r²SCAN+rVV10 run on orthorhombic FrCsPdBr4 [Pmmm] finished: volume = 42 Å³/atom
DFT (r2SCAN) run on tetragonal Fe2GaAl3 [P4mm], spin polarisation off finished: bulk modulus = 164 GPa
r²SCAN+rVV10 run on hexagonal Gd2Fe2Br [P63/mmc] (remark: the magnetic order is undecided) finished: magnetic moment = 2.5 μB/atom
hybrid DFT (HSE06) run on rhombohedral MgPtF6 [R-3] finished: volume = 13 Å³/atom
rev-vdW-DF2 run on monoclinic AgAuBr4 [C2/c] finished: volume = 27 Å³/atom
DFT (r2SCAN) run on orthorhombic AgTiO3 [Pbcm] (remark: the magnetic order is undecided) finished: largest atomic moment = 0.29 μB, magnetisation = 0.00 T
DFT (r2SCAN) run on monoclinic KSbB2O6 [Cc] finished: magnetic moment = 0.0 μB/atom
hybrid DFT (HSE06) run on CuBe2AlSe4 [Pmn21] finished: computed least direct gap = 3.43 eV
DFT (r2SCAN) run on triclinic MgHF3·H2O [P1] finished: density = 2.50 g/cm³, cohesive energy = 3.97 eV/atom
DFT (r2SCAN) run on tetragonal LiBH4 [P42/nmc] finished: magnetic moment = 0.0 μB/atom
r²SCANh run on ZnBe2MoN4 [I-42m] finished: volume = 10 Å³/atom
DFT (PBE) run on tetragonal Li4Ir2GaPb [I-42d] finished: density = 9.54 g/cm³, energy above competing phases = 49 meV/atom, cohesive energy = 3.62 eV/atom, states at Fermi level = 0.36 per eV per atom